rev-vdW-DF2 predicts that oxygen in-diffusion at W(100) (oxygen at 1.2 atoms per nm², moving from its lowest energy minimum at depths up to 2.15 Å to its lowest at depths of 2.15 to 4.3 Å) (remark: this method missed its lab check) has an overall energy barrier without zero-point correction of 0.62 eV, a shift in activation energy due to zero-point vibrations of 0 eV and a prefactor of the rate constant at 300 °C of 3.2e+12 s⁻¹.